hydroxylated anatase TiO2(001), with 4.7 terminal OH per nm², surface Ti atom (bonded to 5 O, and to O of the adsorbate; 1.6 Å below the adsorbate-free surface's top heavy atom; one of 3 alike) beside intact adsorbed Hf(OMe)4, coverage 0.78 per nm² by r²SCAN on r²SCAN+rVV10 geometries (remark: the real surface's full reconstruction is left out) → ground-state partial charge on Ti from Bader analysis 2.33 e, Bader charge on Ti in the core-hole state, including the charge of the hole 2.11 e, highest minus lowest initial-state Ti 2p3/2 core-level shift (CLS) among like atoms 0.23 eV